Simulation summary

C13H13NO2 in Cc by r2SCAN+rVV10 -> electron density-of-states effective mass 15 mₑ, effective density of states for electrons at T = 300 K 1.4e+21 cm⁻³, energy difference between the first and second conduction bands 0.00 eV, hole effective mass 15 mₑ, hole DOS effective mass 13 mₑ, valence band effective density of states Nv at 300 K 1.2e+21 cm⁻³
Mg-Pt-Ag compound Mg5Pt6Ag in Immm by r2SCAN meta-GGA -> unscreened Drude ħω_p 6.53 eV, minimum unscreened plasma energy over polarizations 6.34 eV, quasi-static Q_LSPR (−ε1/ε2) at 633 nm 0.38, percentage of solar radiation absorbed by an opaque slab 33 %, fraction of daylight transmitted by a 10-nm-thick film 27 %, hyperbolic bandwidth 0.00 eV
NaSmGeO4 in Pnma by r2SCAN meta-GGA -> splitting of the top two valence bands 0.00 eV
LaNiCuAs2 (lanthanum nickel copper arsenide) in I-4m2 by r2SCAN meta-GGA -> CIE L* 72, a* (CIELAB colour) 2, b* value -1, C*ab 2
Sr2Cu4AgAs3 (strontium copper silver arsenide) in P-4m2 by r2SCAN meta-GGA -> As 4p orbital occupancy per atom 4.4, centroid of the occupied As 4p PDOS (EF = 0) -3.36 eV
Cu-Ag compound Cu3Ag in P63/mmc by r2SCAN meta-GGA -> unscreened Drude ħω_p 8.51 eV, minimum unscreened plasma energy over polarizations 8.22 eV, quasi-static Q_LSPR (−ε1/ε2) at 633 nm 0.97, percentage of solar radiation absorbed by an opaque slab 21 %, fraction of daylight transmitted by a 10-nm-thick film 34 %, hyperbolic bandwidth 0.00 eV
LaGa3Al in I4mm by r2SCAN meta-GGA -> calculated VBM–CBM gap 0.00 eV
berthierite (FeSb2S4) in Pnma by r2SCAN meta-GGA -> elastic stiffness C44 22.1 GPa, elastic stiffness C55 18.7 GPa, elastic stiffness C66 33.6 GPa
ordered Sn0.5Ge0.5O2 in I41md by HSE06 hybrid DFT -> calculated VBM–CBM gap 3.06 eV
Ni6AuZnN2 (nickel gold zinc nitride) in Fm-3m by r2SCAN meta-GGA -> Ni 3d orbital occupancy per atom 8.8, centroid of the occupied Ni 3d PDOS (EF = 0) -1.74 eV, Au 5d orbital occupancy per atom 9.7, centroid of the occupied Au 5d PDOS (EF = 0) -4.65 eV, Zn 3d orbital occupancy per atom 10, centroid of the occupied Zn 3d PDOS (EF = 0) -7.30 eV
Co-Ni-Pt compound Co5Ni6Pt in Cmmm by r2SCAN meta-GGA -> Co spin moment magnitude (with SOC) 2.02 μB, Ni spin moment magnitude (with SOC) 0.80 μB, Pt spin moment magnitude (with SOC) 0.35 μB, total spin magnetization with SOC 14.16 μB per formula unit
Zn3Fe2(SeO3)6 in P21/c by r2SCAN+U -> B0 54 GPa
Rb-Pb-Sn-Bi compound Rb2PbSnBi2 in P3m1 by r2SCAN+rVV10 shifted to the HSE06 gap -> calculated optical absorption onset relative to Eg 0.11 eV, direct-transition absorption onset at α = 10 × 10⁴ cm⁻¹ 1.23 eV, direct absorption coefficient at 589 nm 35 per μm, η_max of an ideal 0.5 μm thick solar cell (direct transitions only) 3.4 %
TaNbB in Cmcm by r2SCAN meta-GGA -> optical reflectivity R at 450 nm 47 %, optical reflectivity R at 550 nm 49 %, optical reflectivity R at 633 nm 50 %, optical reflectivity R at 650 nm 51 %
ordered MoTe0.5Se1.5 in Pm by r2SCAN+rVV10 -> mean atomic volume 22.6 Å³/atom
ordered SnAs0.75P0.25 in P4/mmm by r2SCAN meta-GGA -> average imaginary part of the interband relative permittivity (800–2500 nm) 4.0